Computed values

With HSE, we obtain for As2Ga2GeLi4 (I-4m2) a theoretical band gap of 0.65 eV.

Calculations on ordered Cs0.75K0.25Sn (Cmcm) with r²SCAN yield a ΔEf of -0.35 eV/atom.

Calculations on LuTaO4 (P2/c) with HSE yield a theoretical band gap of 6.03 eV.

With r2SCAN+U, we obtain for MnO2Zn (Pna21) a max. AM spin splitting of 0.10 eV, a mean altermagnetic spin-splitting energy ⟨ΔE⟩ of 0.013 eV and an energy gain of the most stable altermagnetic configuration over the lowest non-altermagnetic one of 14.4 meV per magnetic atom.